First-principles data

[r²SCAN] (111)-oriented rock-salt GaTe surface, Ga-terminated, with Te beneath: work function = 4.47 eV
[CCSD(T) embedded in RPA+] monoclinic HfO2, oxygen vacancy diffusion, 2+ charge state (remark: not checked against measurements): migration barrier (one hop, over the second shortest distance, 2.57 Å) = 1.03 eV
[r2SCAN with HSE06 band edges] tetragonal zircon BiVO4, point defect Bi_V (remark: further charges may be stable): emission width at 300 K (hole capture at charge -1) = 0.62 eV
[HSE] (100)-oriented BaY2PtO5 surface (space group P4/mbm), Y-terminated, with 2 O beneath, from the bulk band edges: electron affinity = 0.33 eV